Computed values

Formula, System, Method, Remark, Result
the aqueous equilibrium [Cu(H2O)6]²⁺ + CH2N5⁻ ⇌ [Cu(CH2N5)(H2O)5]⁺ + H2O, "ligand, in any protonation state: 5-aminotetrazolate", ωB97M-V/C-PCM//B3LYP-D4 with no outer waters, the same calculation in ωB97M-V/SMD missed its lab check, log K for binding at 25 °C 11.4
complexation reaction [Ce(C2O4)(H2O)6]⁺ + C2O4²⁻ → [Ce(C2O4)2(H2O)4]⁻ + 2 H2O in water, "ligand, in any protonation state: oxalate", PBE0-D3(BJ)/SMD//B3LYP-D4 with 12 explicit outer waters, the same calculation in ωB97M-V/SMD missed its lab check; the method's mean absolute error on like measurements is 2.2 log units, log K for binding at 25 °C 3.2
solution-phase equilibrium C3H3N2⁻ + [Cd(H2O)7]²⁺ ⇌ [Cd(C3H4N2)(OH)(H2O)4]⁺ + 2 H2O (solvent: water), "ligand, in any protonation state: imidazole", LC-ωPBE-D3(BJ)/SMD//B3LYP-D4 with no outer waters, the same calculation in ωB97M-V/SMD missed its lab check; the method's mean absolute error on like measurements is 8.8 log units, log K for binding at 25 °C 14.8
ligand substitution [Cr(H2O)6]³⁺ + HPO4²⁻ → [Cr(HPO4)(H2O)5]⁺ + H2O in water, "ligand, in any protonation state: phosphate", LC-ωPBE-D3(BJ)/SMD//B3LYP-D4 with no outer waters, the same calculation in ωB97M-V/SMD missed its lab check; the method's mean absolute error on like measurements is 8.8 log units, log K for binding at 25 °C 26.1
the aqueous equilibrium [Ga(H2O)6]³⁺ + C3H3N2⁻ ⇌ [Ga(C3H4N2)(OH)(H2O)4]²⁺ + H2O, "ligand, in any protonation state: imidazole", r²SCAN-D4/SMD//B3LYP-D4 with 12 explicit outer waters, the same calculation in ωB97M-V/SMD missed its lab check; the method's mean absolute error on like measurements is 1.9 log units, log K for binding at 25 °C 17.0
ligand substitution [Ni(H2O)6]²⁺ + CH3S⁻ ⇄ [Ni(CH3S)(H2O)5]⁺ + H2O in aqueous medium, "ligand, in any protonation state: methanethiolate", ωB97M-V/SMD//B3LYP-D4 with no outer waters, this method missed its lab check; the method's mean absolute error on like measurements is 8.1 log units, log K for binding at 25 °C 13.3; ΔrG° at 25 °C -76.0 kJ mol⁻¹
[Cu(H2O)4]⁺(aq) + C7H5N2⁻(aq) ⇌ [Cu(C7H6N2)(OH)](aq) + 3 H2O, "ligand, in any protonation state: benzimidazole", ωB97M-V/SMD//B3LYP-D4 with no outer waters, this method missed its lab check; the method's mean absolute error on like measurements is 8.1 log units, log K for binding at 25 °C 16.1; ΔrG° at 25 °C -91.8 kJ mol⁻¹
the aqueous equilibrium [Cu(H2O)6]²⁺ + C2H2N3⁻ ⇌ [Cu(C2H2N3)(H2O)4]⁺ + 2 H2O, "ligand, in any protonation state: 1,2,3-triazole", r²SCAN-D4/SMD//B3LYP-D4 with 12 explicit outer waters, the same calculation in ωB97M-V/SMD missed its lab check; the method's mean absolute error on like measurements is 1.9 log units, log K for binding at 25 °C 8.8